First-principles data

According to transition-state theory on ωB97M-V//r²SCAN+rVV10, the reaction ethanedithiol → C2H5S2* + H* (by S-H scission, opening one of the surface's Si-O bonds; ethanedithiol = 1,2-ethanedithiol) on model SiOCH: methylated a-SiO2, 2.8 Si-CH3 nm⁻², 1.4 OH nm⁻² (1.45 nm² cell, gas at 10 Pa) (remark: r2SCAN+rVV10 missed its lab check on sticking probabilities; one patch of a glass that a learned potential made; the product can fall back, so it assumes a further step that takes 1 s; the slab may have a lower form) has a log10(net TOF / s⁻¹) at 150 °C, without competing reactions of -10.7, a log10(net TOF / s⁻¹) at 250 °C, without competing reactions of -11.1, a log10(net TOF / s⁻¹) at 350 °C, without competing reactions of -11.5 and a log10(net TOF / s⁻¹) at 450 °C, without competing reactions of -11.7.
According to rev-vdW-DF2, acetic acid adsorbed on Ru(0001), with a quarter layer of O in hcp hollows (2×2) (coverage 0.99 per nm², intact) (remark: not checked against measurements) has an adsorption energy, defined as E(adsorbate/surface) − E(surface) − E(free adsorbate) of -1.18 eV.
At the r²SCAN+rVV10 level, Ru(acac)3 adsorbed on amorphous Si3N4 with 4.3 NH2 and 4.3 NH per nm² (coverage 0.43 per nm², intact) (remark: not checked against measurements; one small patch, and a learned potential made the glass; the surface is metastable, as it has a lower form) shows an adsorption energy, defined as E(adsorbate/surface) − E(surface) − E(free adsorbate) of -1.12 eV.
At the harmonic transition-state theory on RPBE//rev-vdW-DF2 level, the reaction cyclo[CH(Si)CHCHCHCH]* → (Cp)* + Si* on Si-terminated ZrSi2(021) (axes c < a < b) (remark: the saddle has no imaginary mode on a rigid slab) shows a log10 of the forward rate constant in s⁻¹ at 200 °C of 7.0, a log10 of the forward rate constant in s⁻¹ at 300 °C of 7.9, a log10 of the forward rate constant in s⁻¹ at 400 °C of 8.5 and a 300 °C reverse rate constant per site at unit coverages, log10(k/s⁻¹) of 9.2.
According to r²SCAN with semicore states, an O atom (bonded to 2 In and 2 Ga at 1.88 to 2.39 Å) in amorphous indium-gallium oxide (1:2 In:Ga) (defect-free, quenched sample 1) (remark: such values missed their lab check; a learned potential made the glass) has a ¹⁷O quadrupole coupling constant (C_Q) of -2.74 MHz.
According to r²SCAN, fluorine interstitial in low-density a-InGaZnO4 with a density of 5.24 g cm⁻³ (charge -1, as a fluoride ion, with F bonded to Ga at 2.18 Å, In at 2.20 Å, In at 2.33 Å) (remark: a learned potential made the glass) has a highest local vibrational mode frequency of the defect (harmonic, frozen host) of 391 cm⁻¹ and an atoms-in-molecules (AIM) charge on that fluorine atom of -0.82 e.
According to r²SCAN molecular dynamics, one impact of a neutral 25 eV Ar atom on fluorinated monoclinic HfO2(-111) with 18.3 × 10¹⁴ F atoms/cm² (incident along the normal, aimed at a point 0.1 Å from the highest atom, which is F, on a line that passes 0.08 Å from F 1.8 Å above the top and 0.69 Å from Hf at the top, slab at 0 K, depths below the host's highest atom, negative above it) (remark: one trajectory, not a mean) has a shortest projectile–atom distance in the 1.2 fs snapshot of 3.22 angstrom, a shortest projectile–atom distance in the 7.1 fs snapshot of 2.57 angstrom, a shortest projectile–atom distance in the 13.1 fs snapshot of 1.95 angstrom, a shortest projectile–atom distance in the 19.9 fs snapshot of 1.52 angstrom, a shortest projectile–atom distance in the 21.6 fs snapshot of 1.53 angstrom and a shortest projectile–atom distance in the 55.3 fs snapshot of 2.95 angstrom.
At the ωB97X-D3(BJ) level, gaseous i-C4H10⁺ (doublet, cation of: isobutane) shows a C-H bond length (min.) of 1.095 angstrom, a length of the longest C–H bond of 1.113 angstrom, a shortest carbon–carbon bond length of 1.484 angstrom and a bond length r_max(C–C) of 1.902 angstrom.
At the DLPNO-CCSD(T)/CBS//B3LYP-D4 plus ωB97M-V/SMD solvation with no outer waters level, the aqueous equilibrium [SbF5(H2O)] + F⁻ ⇌ [SbF6]⁻ + H2O (remark: the same calculation in ωB97M-V/SMD missed its lab check; the method's mean absolute error on like measurements is 9.5 log units) shows a log K for binding at 25 °C of 29.9.
According to ωB97M-V//ωB97X-D3(BJ), the gas-phase ion-pair formation e⁻ + MnMe(CO)4 → Mn(CO)4⁺ + CH3⁻ + e⁻ (remark: not checked against measurements; far from the other functionals; a ground state's spin is unsure) has a thermochemical onset at 0 K of 8.75 eV.
At the CCSD(T)//PBE0-D3(BJ) level, the gas-phase reaction Al(N(CH3)2)F2 → AlHF2 + CH3NCH2 (remark: the same calculation in ωB97M-V missed its lab check on main-group barriers; the saddle lies below the separated products) shows a single-step activation enthalpy at 298 K of 166.6 kJ/mol.
According to optB88-vdW//rev-vdW-DF2, the reaction SiBrCl2* → SiCl2* + Br* on Si-terminated Mo3Si(110) (remark: the same calculation in rev-vdW-DF2 missed its lab check) has a transition-state energy relative to the adsorbed reactant of 0.23 eV.
At the r²SCAN+rVV10 level, the W monomer on Cu(100) with a quarter of the first-layer atoms replaced by Sn (remark: this method missed its lab check on metal adatoms; the added element's arrangement is assumed; one such structure, met by chance) shows an E_ads (free-atom reference) after it has entered or rearranged the surface of -5.570 eV.
At the ωB97X-D3(BJ) level, gaseous AlCl2(NHMe) (name: dichloro(methylamido)aluminium) shows a zero-point energy E_ZP of 1.590 eV.
At the PBE0-D3(BJ)//ωB97X-D3(BJ) level, gaseous Mo(NtBu)Br2 (name: dibromo(tert-butylimido)molybdenum) (remark: not checked against measurements; a ground state's spin is unsure) shows an adiabatic electron affinity E_ea of 1.58 eV and a first VDE of the corresponding monoanion of 2.24 eV.
According to LDA on r²SCAN geometries, 1/2[1-10](111) slip in NiSi2 (Fm-3m, cubic) (between atomic planes 1.52 Å apart, under 2% compressive biaxial strain in the plane) (remark: not checked against measurements; the true top may lie between two points) has a γ_us (normal and lateral relaxation) of 755 mJ/m².
According to LAK + Landauer transport, Cl at the asymmetric 52.2° grain boundary (3 -4 0)/(2 -11 10) (Σ75) in fcc Rh (lowest arrangement found, 3.69 solute atoms per nm²) (remark: the same calculation in r2SCAN missed its lab check on pure metals' clean boundaries; the solute changed the boundary's structure) has an excess specific resistance relative to the clean boundary of 0.12 fΩ m², a specific resistance of 0.522 fΩ m², an average reflection probability R for electrons incident from the (3 -4 0) grain of 55.2 %, an average reflection probability R for electrons incident from the (2 -11 10) grain of 54.8 % and a ballistic Landauer conductance per unit area of 1.053 ×10¹⁵ S/m².
At the harmonic transition-state theory on r²SCAN+rVV10//rev-vdW-DF2 level, the fragmentation Ta(NH3)Cl3(a) → TaCl3(a) + NH3(a) on (10-11)-oriented ε-TaN with nitrogen termination (remark: the same calculation in rev-vdW-DF2 missed its lab check on barriers) shows a log10 of the forward rate constant in s⁻¹ at 200 °C of 2.7, a log10 of the forward rate constant in s⁻¹ at 300 °C of 4.4, a log10 of the forward rate constant in s⁻¹ at 400 °C of 5.7 and a 300 °C reverse rate constant per site at unit coverages, log10(k/s⁻¹) of -0.5.
According to rev-vdW-DF2, the step in which adsorbed HCOOH and adsorbed I react to give adsorbed HCOO and adsorbed HI on Mo(110) (remark: this method missed its lab check) has an E_TS − E_IS, with the reactants adsorbed separately as the initial state of 1.30 eV.
At the r²SCAN on r²SCAN+rVV10 geometries level, a surface Al atom (bonded to 3 O, and to C of the adsorbate; 0.7 Å above the adsorbate-free surface's top heavy atom) beside reacted SiMe3(OH) (split into C2H7OSi (on Al and O) and CH3 (on Al)) on pristine α-Al2O3(0001) (coverage 0.73 per nm²) (remark: other products may be lower) shows a Bader atomic charge q(Al) in the electronic ground state of 2.43 e and a final-state partial charge on Al from Bader analysis, including the charge of the core hole of 2.77 e.
According to HSE06 on r²SCAN+rVV10 geometries, w-ZnSe with a 180° domain wall on (31-40) (an IDB* with a kink every 3½ cells, whose step moves those kinks) (remark: not checked against measurements; small changes of the gap are unreliable) has a theoretical energy band gap (of a single domain, on the supercell's k-mesh) of 2.38 eV, a theoretical energy band gap (with the walls, on the supercell's k-mesh) of 2.42 eV, a VBM shift relative to a single domain of -0.01 eV and a conduction-band edge shift relative to a single domain of 0.03 eV.
According to r²SCAN-D4//ωB97X-D3(BJ), gas-phase negative ion formation via e⁻ + CF3CH2CH3 → CH3CHCF3⁻ + H (parent molecule: 1,1,1-trifluoropropane) (remark: not checked against measurements) has a thermochemical onset at 0 K of 3.04 eV.
At the HSE06 level, Zr on Al's site next to a vacancy of Al in wurtzite AlN (P63mc) (in its lowest form at each charge) (remark: not checked against measurements) shows a defect level E(-1/-2) − E_v, hydrostatic strain with ΔV/V₀ = -1.5% of 2.463 eV, a defect level E(-1/-2) − E_v, hydrostatic strain with ΔV/V₀ = +1.5% of 2.442 eV, a defect level E(-1/-2) − E_v, (001) biaxial strain of -2% of 2.761 eV, a defect level E(-1/-2) − E_v, (001) biaxial strain of +2% of 2.156 eV, a (-1/-2) charge transition level above the VBM at -1% strain under uniaxial stress along [100], most favorable defect orientation of 2.511 eV and a (-1/-2) charge transition level above the VBM at +1% strain under uniaxial stress along [100], most favorable defect orientation of 2.384 eV.
At the r²SCAN level, substitutional N at the O site in a-InGaZnO with In:Ga:Zn = 1:4:1 (at an O site originally bonded to Zn at 1.96 Å, Zn at 1.98 Å, Ga at 2.02 Å, In at 2.17 Å) (remark: a learned potential made the glass; not checked against measurements, and a related check on crystals missed; one site in one model) shows a reaction energy for filling the oxygen vacancy with ½N2 (charge state 0 → -1, Fermi level at the CBM, negative if favorable) of -0.19 eV and a reaction energy for filling the oxygen vacancy with ½N2 (charge state +2 → -1, Fermi level at the CBM, negative if favorable) of -0.04 eV.
According to ωB97M-V/SMD//B3LYP-D4, the aqueous cleavage of the Ge-Si bond of Ge(OH)3-SiH3 (a cluster model of SiGe) by F⁻ (3 further explicit waters, etchant at 1 mol/L, associative path) (remark: this method missed its lab check) has an electronic energy of the post-reactive complex measured from the reactants at infinite separation of -76.0 kJ/mol.
According to HSE06 on r²SCAN geometries, an In atom (bonded to 6 O; 3.76 Å from the defect) at an O vacancy holding one H (charge -1; as H on metal; the missing O was bonded to 3 In and 1 Ga; nearest metals In at 1.7 Å, Ga at 2.2 Å, In at 2.2 Å, Ga at 2.5 Å and Ga at 3.5 Å) in amorphous indium-gallium oxide (2:1 In:Ga) (remark: such values missed their lab check, which had only other elements; a learned potential made the glass; metals trap two of the electrons, and in HSE06 such forms are almost never as stable as charge +1) has a C_Q(¹¹⁵In) of 67 MHz.
At the B3LYP-D4/C-PCM level, Si–N bond cleavage by OH⁻ at Si(OH)2-NH in the Si(OH)2NH(SiH2NH)2 ring (silicon nitride cluster model) in aqueous solution (3 further explicit waters, etchant at 1 mol/L, associative path) (remark: this method missed its lab check; ωB97M-V's Si-N barriers are far below those from measured etch rates) shows a ΔG at 25 °C from the lower to the upper of the two points defining the ωB97M-V barrier of 71.7 kJ/mol.
At the r²SCAN-D4//ωB97X-D3(BJ) level, the gas-phase DEA pathway from VO(OH) to the fragment anion OH⁻ and its neutral counterpart VO (remark: not checked against measurements) shows a thermochemical onset at 0 K of 2.64 eV.
According to PBE0-D3(BJ) on r²SCAN+rVV10 geometries, the reaction Sc-O + H2O → Sc-OH + H-O of one molecule with one Sc-O bond in Sc2O3 glass (at one 2.31 Å bond picked as typical, with the attacked Sc bonded to 7 O, and the leaving O to 4 Sc at angles of 90°, 100° and 132° to the bond) (remark: a learned potential made the glass) has a theoretical Γ-point band gap of the cell before the molecule is introduced of 6.29 eV, a theoretical HOMO–LUMO gap of the reactant-complex cell at Γ of 6.14 eV and a theoretical zone-centre energy gap of the cell at the product geometry of 6.31 eV.
According to r²SCAN+rVV10, the reaction Si2H6(g) + Cl* → SiH3* + SiH3Cl(g) (exchange with a surface group; the two bonds swap partners) at a surface Ge atom next to Ge on Cl-covered Si(001)-2×1 (2.36 nm² cell) has a ZPE correction to the activation barrier, relative to the adsorbed state of -0.01 eV, a zero-point vibrational energy (ZPVE) correction to the TS energy, relative to the separated reactants of 0.00 eV, a zero-point energy correction to the adsorption energy before reaction of 0.02 eV and a change in the reaction energy on including ZPE, for separated reactants going to separated products of 0.04 eV.
At the transition-state theory on optB88-vdW//r²SCAN+rVV10 level, bis(ethylcyclopentadienyl)ruthenium adsorbed on a full inhibitor layer of pyrrole (bound by pyrrole → C4H4N* + ½ H2; 3.9 per nm²), less one molecule per cell, on bare TiN(100) (1.78 nm² cell) (remark: not checked against measurements; the adsorbed precursor has a lower state, perhaps behind a barrier; the inhibitors move aside, over an unknown barrier; with estimated vibrations) shows an activation energy of non-dissociative desorption at 250 °C (Arrhenius) of 1.21 eV, a common logarithm of k_des in s⁻¹ for the molecularly adsorbed species leaving intact at 150 °C of 3.8, a common logarithm of k_des in s⁻¹ for the molecularly adsorbed species leaving intact at 250 °C of 6.6 and a common logarithm of k_des in s⁻¹ for the molecularly adsorbed species leaving intact at 350 °C of 8.4.
At the ωB97M-V//r²SCAN+rVV10 with a CCSD(T) cluster correction level, the etch step (*Si)SiH(OH)2 + H2O(g) → *SiH + SiH(OH)3(g) (H2O breaking the last Si-Si back bond) on Si(111) covered by 1 ML H (one per top Si atom) (1.15 nm² cell) (remark: not checked against measurements) shows an energy of adsorption before the reaction step (negative if bound) of -0.38 eV, a ΔE (separated reactants → separated products) of -0.91 eV, a reaction energy from the separated reactants to the adsorbed products, before desorption of -1.14 eV and an E_des(product) of 0.23 eV.